r²SCAN+rVV10 gives Li2BaGeSe4 [I-42m] a net magnetization of 0.00 μB per atom.